DFT results

SrCaIrAl in R3m, Ir-193 Mossbauer data by r²SCAN+rVV10 → nuclear quadrupole splitting of Ir 1.00 mm/s, EFG tensor eigenvalue V$_{zz}$ for Ir 6.50 ×10²¹ V/m², Ir-site field-gradient asymmetry parameter 0.00
SrIrTeO$_6$ in P$\bar{3}$1c, Ir-193 Mossbauer data by r2SCAN meta-GGA → nuclear quadrupole splitting of Ir -4.85 mm/s, EFG tensor eigenvalue V$_{zz}$ for Ir -31.0 ×10²¹ V/m², Ir-site field-gradient asymmetry parameter 0.31
Zn$_2$P$_2$S$_6$ in C2/m by r²SCAN+rVV10 → one-dimensional rms displacement of Zn atoms at 298 K 0.137 Å, one-dimensional rms displacement of P atoms at 298 K 0.091 Å, one-dimensional rms displacement of S atoms at 298 K 0.105 Å
Ba$_2$Nb$_2$TeO$_{10}$ in Pbca by r2SCAN meta-GGA → dimensionless Fröhlich hole–phonon coupling constant 9.70
MgSnN$_2$ in I$\bar{4}$2d, cobalt incorporated on the tin sublattice by r²SCAN with HSE06 band edges → (2+/+) CTL above the VBM 0.35 eV, (0/−) CTL below the CBM 0.30 eV
cubic ZrOS by r2SCAN meta-GGA → conduction-band polaron mass 1.7 m_0
Y$_4$Rh$_3$Au in P4/mmm by r2SCAN meta-GGA → ratio of bulk to shear moduli (K/G) 4.21
dipotassium rhodizonate (KC$_3$O$_3$), free holes by HSE06 with spin–orbit coupling → Seebeck coefficient (1e+18 cm⁻³ doping, 900 K) 752 μV/K, Seebeck coefficient (1e+19 cm⁻³ doping, 900 K) 554 μV/K, Seebeck coefficient (1e+20 cm⁻³ doping, 900 K) 355 μV/K, Seebeck coefficient (1e+21 cm⁻³ doping, 900 K) 151 μV/K